Computed values

GaIn4As5 (No. 82) was studied in HSEsol, where its magnetization M equals 0.00 μB/atom. Within r²SCAN, AlFe3Ti3Sb3 (No. 44) is found to have a magnetization M of 0.00 μB/atom. NbTaNa2Te4 (No. 187) was studied in r2SCAN+rVV10, where its magnetization M equals 0.00 μB/atom. ZnMgCaP2 (No. 10) was studied in r²SCAN, where its magnetization M equals 0.00 μB/atom.